DFT results

[RPBE] TiSe2, 2D sheet (remark: doubtful): work function Φ = 5.23 eV
[RPBE] NbMoS4, 2D sheet: work function Φ = 5.99 eV
[PBEsol] Bi3TiTe6, sheet (remark: doubtful): work function Φ = 4.58 eV
[PBE] PbSnGeS4, 2D sheet (remark: doubtful): work function Φ = 6.18 eV
[PBE] PdNb2S6, 2D sheet, biaxial strain ε∥ = +2.4%: work function Φ = 5.65 eV
[PBEsol] PdTaNbS6, 2D sheet, +1.5% uniaxial strain along the shortest lattice vector: work function Φ = 5.79 eV
[LDA] I, 2D sheet: work function Φ = 5.50 eV
[PBEsol] VMoSe2Te2, 2D sheet (remark: doubtful): work function Φ = 4.83 eV
[PBE] NiO, 2D sheet, uniaxial strain of +1.6% in the sheet plane, transverse to the shortest primitive vector, no Poisson relaxation: work function Φ = 4.95 eV
[PBEsol] Re2VS4Se2, 2D sheet, biaxial strain ε∥ = +2% (remark: doubtful): work function Φ = 4.18 eV
[PBEsol] SbVN2Cl2, sheet, -0.8% biaxial strain in its plane: work function Φ = 5.66 eV
[optB86b-vdW] WTe2, sheet: work function Φ = 4.58 eV
[RPBE] SbNbSe4, sheet: work function Φ = 5.21 eV
[PBEsol] Zn2SSe, 2D sheet (remark: doubtful): work function Φ = 4.89 eV
[PBE] ReMoSe3S, 2D sheet (remark: doubtful): work function Φ = 4.34 eV
[PBE] VCl3, 2D sheet, biaxial strain ε∥ = +2.4%: work function Φ = 5.92 eV